Simulation summary

hafnium chromium silicide (Hf$_{4}$Cr$_{4}$Si$_{7}$) [I4/mmm]; DFT-r2SCAN; d$_{NN}$(Si–Si): 2.37 angstrom; Cr–Si nearest-neighbor distance: 2.44 angstrom; Hf–Si nearest-neighbor distance: 2.70 angstrom
Ca$_{2}$Ni$_{2}$In intermetallic [C2/c]; DFT-r2SCAN; d$_{NN}$(Ni–Ni): 2.35 angstrom; Ni–In nearest-neighbor distance: 2.63 angstrom; Ca–Ni nearest-neighbor distance: 3.00 angstrom
NiMgNaAtO$_{6}$ [P312]; r2SCAN+U; At–O nearest-neighbor distance: 2.01 angstrom; Mg–O nearest-neighbor distance: 2.07 angstrom; Ni–O nearest-neighbor distance: 2.09 angstrom; Na–O nearest-neighbor distance: 2.56 angstrom
Ti2Rh3Cu [P-3m1]; DFT-r2SCAN; Ti–Rh nearest-neighbor distance: 2.47 angstrom; Rh–Cu nearest-neighbor distance: 2.61 angstrom
manganese ditelluride (MnTe$_{2}$) [R$\bar{3}$m]; r2SCAN+rVV10; Mn–Te nearest-neighbor distance: 2.72 angstrom
calcium aluminum silicide (Ca$_{4}$AlSi$_{3}$) [Pmm2]; DFT-r2SCAN; d$_{NN}$(Si–Si): 2.47 angstrom; Al–Si nearest-neighbor distance: 2.51 angstrom; Ca–Si nearest-neighbor distance: 3.12 angstrom; Ca–Al nearest-neighbor distance: 3.15 angstrom
ScTiRh$_{2}$ intermetallic [P4/mmm]; DFT-r2SCAN; Sc–Rh nearest-neighbor distance: 2.73 angstrom; Ti–Rh nearest-neighbor distance: 2.73 angstrom
YAgAu3 [P21/m]; DFT-r2SCAN; Ag–Au nearest-neighbor distance: 2.85 angstrom; Y–Au nearest-neighbor distance: 2.95 angstrom
thallium silver gallium selenide (TlAg$_{2}$GaSe$_{4}$) [I$\bar{4}$]; r2SCAN+rVV10; Ga–Se nearest-neighbor distance: 2.41 angstrom; Ag–Se nearest-neighbor distance: 2.62 angstrom; Tl–Se nearest-neighbor distance: 2.68 angstrom
Pt11In5 [P2/m]; DFT-r2SCAN; Pt–In nearest-neighbor distance: 2.73 angstrom; d$_{NN}$(Pt–Pt): 2.81 angstrom
yttrium chromium oxide (YCr$_{3}$O$_{9}$) [P1]; r2SCAN+U; Cr–O nearest-neighbor distance: 1.56 angstrom; Y–O nearest-neighbor distance: 2.21 angstrom
Mn$_{2}$Sr$_{2}$O$_{4}$Te [Pnma]; DFT-r2SCAN; Mn–O nearest-neighbor distance: 1.90 angstrom; Sr–O nearest-neighbor distance: 2.45 angstrom; Mn–Te nearest-neighbor distance: 2.92 angstrom
Mg$_{5}$Rh$_{6}$Ga intermetallic [Immm]; DFT-r2SCAN; Rh–Ga nearest-neighbor distance: 2.59 angstrom; Mg–Rh nearest-neighbor distance: 2.64 angstrom
Ba$_{3}$In$_{9}$Sn$_{2}$ intermetallic [Immm]; DFT-r2SCAN; d$_{NN}$(In–In): 2.91 angstrom; In–Sn nearest-neighbor distance: 3.02 angstrom; Ba–In nearest-neighbor distance: 3.66 angstrom
cesium sodium thallium antimonide (Cs$_{2}$NaTlSb$_{2}$) [Ibam]; r2SCAN+rVV10; Tl–Sb nearest-neighbor distance: 2.99 angstrom; Na–Sb nearest-neighbor distance: 3.21 angstrom; Cs–Sb nearest-neighbor distance: 3.81 angstrom
rubidium gallium protactinium bromide (RbGaPaBr$_{6}$) [P$\bar{3}$1c]; r2SCAN+rVV10; Pa–Br nearest-neighbor distance: 2.81 angstrom; Ga–Br nearest-neighbor distance: 3.07 angstrom; Rb–Br nearest-neighbor distance: 3.37 angstrom
magnesium manganese hafnium selenide (MgMnHfSe$_{4}$) [Imma]; DFT-r2SCAN; Mg–Se nearest-neighbor distance: 2.53 angstrom; Hf–Se nearest-neighbor distance: 2.66 angstrom; Mn–Se nearest-neighbor distance: 2.66 angstrom
RbBiMgTe3 [P21/m]; r2SCAN+rVV10; Mg–Te nearest-neighbor distance: 2.77 angstrom; Bi–Te nearest-neighbor distance: 2.96 angstrom; Rb–Te nearest-neighbor distance: 3.68 angstrom
NbCoGa$_{2}$ intermetallic [P4/mmm]; DFT-r2SCAN; Co–Ga nearest-neighbor distance: 2.47 angstrom; Nb–Ga nearest-neighbor distance: 2.83 angstrom
cesium lanthanum chloride (CsLaCl$_{4}$) [Pnma]; r2SCAN+rVV10; La–Cl nearest-neighbor distance: 2.87 angstrom; Cs–Cl nearest-neighbor distance: 3.32 angstrom
cobalt indium arsenide (CoInAs) [Pmn2$_{1}$]; DFT-r2SCAN; Co–As nearest-neighbor distance: 2.23 angstrom; Co–In nearest-neighbor distance: 2.57 angstrom
Mg$_{5}$Rh$_{4}$Ag intermetallic [P4/mmm]; DFT-r2SCAN; Mg–Rh nearest-neighbor distance: 2.63 angstrom; Mg–Ag nearest-neighbor distance: 2.85 angstrom
Ba$_{4}$Zn$_{2}$Al$_{3}$ intermetallic [C2/m]; DFT-r2SCAN; Zn–Al nearest-neighbor distance: 2.64 angstrom; d$_{NN}$(Al–Al): 2.69 angstrom; Ba–Zn nearest-neighbor distance: 3.43 angstrom
calcium lanthanum rhodium germanide (CaLaRhGe$_{2}$) [C2/m]; DFT-r2SCAN; d$_{NN}$(Ge–Ge): 2.49 angstrom; Rh–Ge nearest-neighbor distance: 2.49 angstrom; La–Rh nearest-neighbor distance: 2.99 angstrom; Ca–Ge nearest-neighbor distance: 3.11 angstrom